Computed values

compound & space group & functional & bulk modulus [GPa] \\
\hline
tetragonal LaZn$_{3}$Ga & I4mm & r2SCAN & 78 \\
tetragonal VNiGa & P4mm & r2SCAN & 171 \\